First-principles data

With PBEsol, we obtain for SrAu5Ga (I-4m2) (remark: doubtful: the cell is unstable against strain in DFT) an elastic constant C11 of 64.39 GPa, an elastic constant C12 of 168.2 GPa, an elastic constant C13 of 82.08 GPa, an elastic constant C33 of 194.2 GPa and an elastic constant C44 of 12.71 GPa.
Calculations on La3P2 (R-3m) with PET-OMAD-S (machine-learned potential) yield an elastic constant C11 of 65.95 GPa, an elastic constant C12 of 43.79 GPa, an elastic constant C13 of 37.16 GPa, an elastic constant C33 of 78.98 GPa and an elastic constant C44 of -6.58 GPa.
Calculations on Zn3Al3Ga2 (R-3m) with PBEsol (remark: doubtful) yield an elastic constant C11 of 66.13 GPa, an elastic constant C13 of 88.09 GPa, an elastic constant C33 of 94.40 GPa and an elastic constant C44 of 14.26 GPa.
With MACE-MPA-0 (machine-learned potential), we obtain for Sr2MgRhO6 (I4/m) (remark: not the ground state) an elastic constant C11 of 193.6 GPa, an elastic constant C12 of 74.07 GPa, an elastic constant C13 of 80.78 GPa, an elastic constant C33 of 196.4 GPa and an elastic constant C44 of -49.24 GPa.
With PET-OMat-S (machine-learned potential), we obtain for Sc4Co (I4/m) an elastic constant C11 of 68.10 GPa, an elastic constant C12 of 58.57 GPa, an elastic constant C13 of 42.47 GPa, an elastic constant C33 of 122.7 GPa and an elastic constant C44 of 31.36 GPa.
Calculations on YNbSe4 (I4_1/a) with PET-OMAD-S (machine-learned potential) (remark: doubtful: the cell is unstable against strain in DFT) yield an elastic constant C11 of 88.77 GPa, an elastic constant C12 of 59.18 GPa, an elastic constant C13 of 42.85 GPa, an elastic constant C33 of 74.61 GPa and an elastic constant C44 of 2.77 GPa.
Calculations on YMnVSi2 (I-4m2) with PET-OMat-S (machine-learned potential) yield an elastic constant C11 of 159.0 GPa, an elastic constant C12 of 108.0 GPa, an elastic constant C13 of 95.37 GPa, an elastic constant C33 of 226.1 GPa and an elastic constant C44 of -44.07 GPa.
With EAM (force field), we obtain for TiPd7Cu4 (P-3m1) an elastic constant C11 of 215.0 GPa, an elastic constant C12 of 124.3 GPa, an elastic constant C13 of 93.98 GPa, an elastic constant C33 of 248.0 GPa and an elastic constant C44 of 17.69 GPa.
Calculations on YPtAu2 (I4/mmm) with SevenNet-0 (machine-learned potential) yield an elastic constant C11 of 127.5 GPa, an elastic constant C12 of 131.5 GPa, an elastic constant C13 of 111.0 GPa, an elastic constant C33 of 148.0 GPa and an elastic constant C44 of 16.97 GPa.
With HSE06, we obtain for BaZrO3 (I4/mcm) an elastic constant C11 of 280.3 GPa, an elastic constant C12 of 95.30 GPa, an elastic constant C13 of 93.15 GPa and an elastic constant C33 of 321.9 GPa.
Calculations on Bi2PbSnO6 (R3) with r2SCAN (remark: doubtful: the cell is unstable against strain in DFT) yield an elastic constant C11 of 131.8 GPa, an elastic constant C12 of 136.5 GPa, an elastic constant C13 of 49.87 GPa, an elastic constant C33 of 65.72 GPa and an elastic constant C44 of 16.39 GPa.
Calculations on YH2Cl (P6/mmm) with PET-MAD-S 1.6 (machine-learned potential) yield an elastic constant C11 of 115.0 GPa, an elastic constant C12 of 52.11 GPa, an elastic constant C13 of -8.44 GPa, an elastic constant C33 of 253.9 GPa and an elastic constant C44 of -11.58 GPa.